First-principles data

| Compound | System | Method | Remark | log10 of the reaction rate per free site (s⁻¹) from the gas at 1 Torr and 25 °C | log10 of the reaction rate per free site (s⁻¹) from the gas at 1 Torr and 250 °C | log10 of the reaction rate per free site (s⁻¹) from the gas at 1 Torr and 600 °C |
|---|---|---|---|---|---|---|
| a-SiO2 with an areal fluorine density of 4.1×10¹⁴ cm⁻² | etch step (*O)SiF3 + H(g) → *O• + SiHF3(g) (H• breaking the last Si-O back bond, from the Si side; once the site has reacted with 2 HF), one Si at the site coordinated before the step to F at 1.56, 1.57 and 1.57 Å and O at 1.60 Å, 1.45 nm² simulation cell | transition-state theory on RPBE//r2SCAN+rVV10 | r2SCAN+rVV10 missed its lab check on barriers; one patch of a glass that a learned potential made; one site of one small amorphous model; other bonds change too; semilocal DFT tends to lower or remove radicals' barriers; the surface is metastable, as it has a lower form | -28.4 | -14.0 | -6.4 |